Calculated properties

At the rev-vdW-DF2 level, Co2SiO4 in Pnma shows a Co spin moment of 2.43 Bohr magnetons. Measurements on it find an ordered moment of 3.86 μB (olivine, single crystal, for Co, 2.5 K, Co1 site (0,0,0), total moment, single-crystal neutron diffraction).